Simulation summary

With ωB97M-V//ωB97X-D3(BJ), we obtain for gaseous InMe(OH2) (name: aqua(methyl)indium) a In 5p share of the extra electron's orbital in the fragmented anion of 97 % and a root-mean-square radius of the extra electron's orbital in the fragmented anion of 2.8 Å.